First-principles data

When the (100) face of Pd3 Pt4 (space group Immm) (5.5 Å film) is calculated with PBEsol, the density of electronic states g(E) within roughly 0.2 eV on either side of the Fermi level is 2.070 states/eV per atom.
When the (110) face of Au1 Cu1 Hf1 In1 (space group F4̄3m) (4.6 Å film) is calculated with mTASK, the density of electronic states g(E) within roughly 0.2 eV on either side of the Fermi level is 0.521 states/eV per atom.
When Ge2 Hf1 Ta2 Ti1 (space group I4mm) is calculated with PBEsol, the density of electronic states g(E) within roughly 0.2 eV on either side of the Fermi level is 0.491 states/eV per atom, the Voigt–Reuss–Hill shear modulus is 55.19 GPa, the Hill Young's modulus E_H is 148.8 GPa, the C11 is 200.8 GPa, the C12 is 185.3 GPa and the C13 is 91.37 GPa.
When the (10-10) surface of YZrP2 (space group R-3m) (6.6 Å film) is calculated with r2SCAN, the density of electronic states g(E) within roughly 0.2 eV on either side of the Fermi level is 0.633 states/eV per atom.
We ran LDA on the (100) face of Cu2 Ga1 Ge1 La1 (space group P4/nmm) (8.4 Å film) and found that its density of electronic states g(E) within roughly 0.2 eV on either side of the Fermi level is 0.794 states/eV per atom.
When the (110) face of Co1 Ru1 Ta1 Zn1 (space group F4̄3m) (16.9 Å film) is calculated with LDA, the density of electronic states g(E) within roughly 0.2 eV on either side of the Fermi level is 0.459 states/eV per atom.
When the (001) surface of Y5Ir2 (space group C2/c) (10.6 Å film) is calculated with r2SCAN+SOC, the density of electronic states g(E) within roughly 0.2 eV on either side of the Fermi level is 0.954 states/eV per atom.
When the (010) face of Ge6 Ni1 Y2 (space group Amm2) (7.9 Å film) is calculated with LDA (remark: doubtful), the density of electronic states g(E) within roughly 0.2 eV on either side of the Fermi level is 0.425 states/eV per atom.